DFT results

MACE-MPA-0 (machine-learned potential) gives Y$_4$PdAu$_2$Zn (space group R-3m, no. 166) a formation energy of -0.7 eV per atom.